When MgYPt2Si2 (P-3m1) is calculated with MS-PBEl (remark: doubtful: it includes the strain energy of another functional's geometry), the formation energy is -0.95 eV/atom.

When CuFe2IO6 (R3) is calculated with r2SCAN+rVV10, the formation energy is -0.97 eV/atom.